{"compound": "Fe₂OsAl", "space_group": "P4₂/mmc, #131", "method": "DFT-r2SCAN", "self-consistent r2SCAN anisotropy field [T]": -6.2, "hardness parameter κ from self-consistent r2SCAN calculations": 0.00, "upper bound on the magnetic energy product calculated self-consistently with r²SCAN [kJ/m³]": 0, "magnetization μ_0M (r2SCAN) [T]": 1.33}
{"compound": "CoBeSi", "space_group": "Cmcm, #63", "system": "non-spin-polarized", "method": "DFT-r2SCAN", "theoretical density [g/cm³]": 5.51, "cohesive energy per atom [eV per atom]": 4.65, "DOS at E_F [per eV per atom]": 0.235}
{"compound": "Na₂Si₂O₅·10H₂O", "space_group": "C2, #5", "system": "non-spin-polarized", "method": "r2SCAN+rVV10", "theoretical density [g/cm³]": 1.92, "cohesive energy per atom [eV per atom]": 4.04}
{"compound": "boron trioxide", "space_group": "Pbcn, #60", "method": "r2SCAN0", "theoretical band gap [eV]": 11.92, "experiment": "B2O3 (amorphous): optical gap = 7.2 eV (UV absorption edge)"}
{"compound": "Li₆Nb₄Mn₅H₃₀", "space_group": "I4̄, #82", "method": "DFT-r2SCAN", "theoretical density [g/cm³]": 4.02, "energy above the lowest-energy combination of other phases [meV/atom]": 9, "cohesive energy per atom [eV per atom]": 2.92, "DOS at E_F [per eV per atom]": 0.08}
{"compound": "Sr₂ZrSe₄", "space_group": "Cmmm, #65", "method": "DFT-r2SCAN", "theoretical density [g/cm³]": 4.29, "cohesive energy per atom [eV per atom]": 4.77}
{"compound": "YCuS₂", "space_group": "P3m1, #156", "system": "element: Cu", "method": "DFT-r2SCAN", "remark": "may include the filling of a band", "E_bind (least tightly bound Cu atom) [eV]": 0.69}
{"compound": "NaInSe2", "space_group": "I41/amd", "method": "r2SCAN+rVV10", "relative mass taken up as O₂ in the first step [%]": 16.2}
{"compound": "YTiN₂", "space_group": "Pnma, #62", "method": "DFT-r2SCAN", "average volume per atom [Å³ per atom]": 12.0}
{"compound": "Li₂FeO₃", "space_group": "C2/c, #15", "method": "r2SCAN+U", "bulk modulus B_0 [GPa]": 123}
{"compound": "CaCuO2", "space_group": "P4/mmm", "method": "r2SCAN+U", "energy gain of the lowest magnetic state found (collinear or noncollinear) over the trial's own order [meV per magnetic atom]": 0.0, "energy lowering due to spin noncollinearity with the structure frozen [meV per magnetic atom]": 0.0, "energy lowering from the most stable collinear to a non-collinear spin structure [meV per magnetic atom]": 0.0, "noncoplanar stabilization energy relative to the most stable coplanar or collinear spin configuration [meV per magnetic atom]": 0.0, "ΔE = E(FM) − E(lowest order, noncollinear included) [meV per magnetic atom]": 147, "magnetisation with non-collinear order allowed [T]": 0.00}
{"compound": "In2MoO5", "space_group": "P21/c", "method": "r2SCAN+U", "average volume per atom [Å³ per atom]": 12.2}